Simulation summary

Within GGA-PBE, the (0 0 1) face of zabuyelite (lithium carbonate) (t_film = 11.5 Å) is found to have a VBM depth below vacuum of 6.04 eV.